Calculated properties

1. Li in Im-3m: rev-vdW-DF2 longitudinal sound velocity 5.86 km s⁻¹, shear-wave speed 2.77 km s⁻¹, Debye temperature θD 299 K; vs experiment: longitudinal speed of sound = 6030 m/s, transverse speed of sound = 2820 m/s (at 12 MHz), Debye temperature = 344 K (bcc)
2. AuLaSb2 in P4/nmm: MS2 longitudinal sound velocity 3.53 km s⁻¹, shear-wave speed 1.89 km s⁻¹, Debye temperature θD 212 K